[HSE06+D3(BJ)] ordered Sn₀.₅Ge₀.₅S₀.₅Se₁.₅ (Cm, #8), freestanding sheet, 2-layer (remark: doubtful): EA = 5.3 eV
[r2SCAN meta-GGA] Ca2Pb (Pnma), (100) surface, 11.0 Å film: EA = 2.2 eV
[HSE06 hybrid DFT] CaO2 (C2/c), (010) surface, 7.1 Å film: EA = 1.2 eV
[TASK] BiSb3Te6, (010) film, about 8 Å thick (on the ordered crystal's own axes): EA = 3.9 eV
[HSE06 hybrid DFT] BiSO₃F(010) surface (P2₁/m, #11), film 3.5 angstroms in thickness: EA = 3.7 eV
[r2SCAN meta-GGA] ordered Sn₀.₂₅Si₀.₂₅Ge₀.₅(010) surface (Imm2, #44), film thickness: 13.6 Å, termination: H: EA = 4.1 eV
[WC] ordered Si₀.₅Sn₀.₅(11-20) surface (P6₃mc, #186), film thickness: 8.4 Å, termination: H: EA = 3.3 eV
[r2SCAN meta-GGA] Cu₂CdSiSe₃Te(010) surface (Cm, #8), film 8.2 angstroms in thickness: EA = 3.9 eV
[r2SCAN+D3(BJ)] ThSe2Cl2 (C2/m), sheet, 3 layers: EA = 4.4 eV
[MVS] CsNaTe(100) surface (P4/nmm, #129), film 7.9 angstroms in thickness: EA = 1.4 eV
[DFT (PBEsol)] In₂O₃(11-20) surface (R-3, #148), film 11.1 angstroms in thickness: EA = 5.8 eV; vs measured: In2O3 (Ia-3): electron affinity 4.5 eV
[DFT (PBEsol)] cotunnite PbCl₂(100) surface (Pnma, #62), film 7.7 angstroms in thickness: EA = 3.1 eV
[DFT (PBEsol)] Na2TlNbO4 (I-42m), (100) surface, 8.8 Å film: EA = 3.6 eV
[HSE06 hybrid DFT] SrGeN₂(001) surface (P2₁/c, #14), film 10.5 angstroms in thickness: EA = 1.3 eV
[r2SCAN meta-GGA] Ca₂MgS₃(001) surface (Immm, #71), film 11.6 angstroms in thickness: EA = 1.5 eV
[HSE06 hybrid DFT] ordered Hg₀.₄Zn₀.₆S₀.₈Se₀.₂(010) surface (Cm, #8), film 3.9 angstroms in thickness: EA = 3.5 eV
[HISS] ordered Hg₀.₂₅Zn₀.₇₅S₀.₇₅Se₀.₂₅(11-20) surface (R3m, #160), film 7.8 angstroms in thickness: EA = 3.8 eV
[MS0] ordered In₀.₂Ga₀.₄Al₀.₄P(010) surface (Cm, #8), film 7.8 angstroms in thickness: EA = 4.0 eV
[DFT (PBEsol)] Rb2CdCl2Br2 (I4/mmm), (100) surface, 10.4 Å film: EA = 3.2 eV
[TASK] ordered HfPtS₁.₅Se₂.₅, freestanding sheet (remark: doubtful): EA = 4.7 eV
[r2SCAN+D4] SrS₃(100) surface (P-42₁m, #113), film 16.6 angstroms in thickness: EA = 3.8 eV
[HISS] Ba2MgO3 (C2/c), (001) surface, 18.7 Å film: EA = 1.0 eV
[HSE06 hybrid DFT] ordered In₀.₆Al₀.₄P₀.₈As₀.₂(010) surface (Imm2, #44), film 8.1 angstroms in thickness: EA = 3.9 eV
[HSEsol] SrSn2Se3 (P-3m1), (10-10) surface, 14.8 Å film: EA = 4.0 eV
[r2SCAN meta-GGA] BaSrCdAs2 (Cmc21), (100) surface, 9.0 Å film: EA = 2.8 eV
[r2SCAN meta-GGA] Y2Te3 (Fddd), (001) surface, 12.9 Å film: EA = 3.8 eV
[TM] Hg2Zn2S3Se (Cm), (010) surface, 10.0 Å film: EA = 4.3 eV
[r2SCAN+D3(BJ)-ATM] AsP, freestanding sheet: EA = 3.9 eV
[HSE06 hybrid DFT] K₂CdSbH(100) surface (P2₁/m, #11), film 21.2 angstroms in thickness: EA = 0.9 eV
[r2SCAN+D3(BJ)] Ag₂HgGeS₃Te(010) surface (Cm, #8), film 12.0 angstroms in thickness: EA = 4.7 eV
[DFT (PBEsol)] YNbO₄(010) surface (P2/c, #13), film 16.2 angstroms in thickness: EA = 4.0 eV
[TASK] ScInZnSe₃(010) surface (P2₁/m, #11), film 3.9 angstroms in thickness: EA = 3.0 eV